Computed values

formula & case & theory & remark & electron transfer to the electrode from the defect (QTAIM/Bader), number of electrons & Bader effective charge of the F atom (negative = electrons gained) [e] \\
\hline
Ti$_{3}$AlC(001)/a-HfO$_{2}$/Ti$_{3}$AlC(001) stack with an interstitial F & 1.7 Å from the terminating plane of the electrode at interface 1, density per area 7.2×10¹³ cm⁻² & HSE06 & one site in one model; includes a false magnetism of the electrode & -0.33 & -0.84 \\